Simulation summary

single Nb atom on free-standing monolayer 1H-WSe2 with a V_WSe6 vacancy complex (one W and its six Se neighbours missing), at the highest point of the minimum-energy path through the sheet by r²SCAN+rVV10 (remark: the top is a crossing of two electronic states) => energy required to deform the sheet 1.30 eV